DFT-PBEsol run on CdBe5Se6 (P3m1) finished: static dielectric constant = 8.5
rev-vdW-DF2 run on MoReS4 (P-3m1), at 1 GPa finished: calculated bandgap energy = 0.00 eV